DFT results

According to r2SCAN with HSE06's shift, amorphous Al58Ge35B7 oxide (remark: a learned potential made the glass) has a calculated Eg (Tauc) of 4.729 eV and a n(633 nm) of 1.704. According to r2SCAN with HSE06's shift, amorphous HfMgOxNy (Hf:Mg = 50:50, O:N = 55:45) (remark: a learned potential made the glass) has a calculated Eg (Tauc) of 3.531 eV and a n(633 nm) of 2.201. At the r2SCAN with HSE06's shift level, amorphous La0.49Zr0.3Al0.21O1.65 (remark: a learned potential made the glass) shows a calculated Eg (Tauc) of 5.280 eV and a n(633 nm) of 2.031. At the r2SCAN with HSE06's shift level, amorphous Ge21Se39Si29Te11 (remark: a learned potential made the glass; this method failed a lab check: Tauc gap, between like materials) shows a calculated Eg (Tauc) of 1.338 eV. At the r2SCAN with HSE06's shift level, amorphous SiBOxNy (Si:B = 75:25, O:N = 86:14) (remark: a learned potential made the glass) shows a calculated Eg (Tauc) of 5.827 eV and a n(633 nm) of 1.529. At the r2SCAN with HSE06's shift level, amorphous AlBOxNy (Al:B = 69:31, O:N = 72:28) (remark: a learned potential made the glass) shows a calculated Eg (Tauc) of 5.289 eV and a n(633 nm) of 1.754. At the r2SCAN with HSE06's shift level, amorphous Te0.7Sb0.3 (remark: a learned potential made the glass; this method failed a lab check: Tauc gap, between like materials) shows a calculated Eg (Tauc) of 0.609 eV. At the r2SCAN with HSE06's shift level, amorphous Ge21S34Te45 (remark: a learned potential made the glass; this method failed a lab check: Tauc gap, between like materials) shows a calculated Eg (Tauc) of 0.850 eV. According to r2SCAN with HSE06's shift, amorphous Hf80Si15Al5 oxide (remark: a learned potential made the glass) has a calculated Eg (Tauc) of 5.647 eV and a n(633 nm) of 1.994. According to r2SCAN with HSE06's shift, amorphous Nb0.59Ti0.18Ba0.13Si0.1O2.165 (remark: a learned potential made the glass) has a calculated Eg (Tauc) of 4.242 eV and a n(633 nm) of 2.098. At the r2SCAN with HSE06's shift level, amorphous HfLaOxNy (Hf:La = 64:36, O:N = 87:13) (remark: a learned potential made the glass) shows a calculated Eg (Tauc) of 4.051 eV and a n(633 nm) of 2.158. At the r2SCAN with HSE06's shift level, amorphous Ge11Sb43Se25Te21 (remark: a learned potential made the glass; this method failed a lab check: Tauc gap, between like materials) shows a calculated Eg (Tauc) of 0.715 eV. According to r2SCAN with HSE06's shift, amorphous Al0.62Hf0.26Ba0.12O1.57 (remark: a learned potential made the glass) has a calculated Eg (Tauc) of 5.767 eV and a n(633 nm) of 1.803. According to r2SCAN with HSE06's shift, amorphous Hf0.66Al0.16Zr0.12Lu0.06O1.89 (remark: a learned potential made the glass) has a calculated Eg (Tauc) of 5.492 eV and a n(633 nm) of 2.052. According to r2SCAN with HSE06's shift, amorphous Al0.61Hf0.34Si0.05O1.695 (remark: a learned potential made the glass) has a calculated Eg (Tauc) of 6.046 eV and a n(633 nm) of 1.831. At the r2SCAN with HSE06's shift level, amorphous Sb32Se6Te62 (remark: a learned potential made the glass; this method failed a lab check: Tauc gap, between like materials) shows a calculated Eg (Tauc) of 0.680 eV.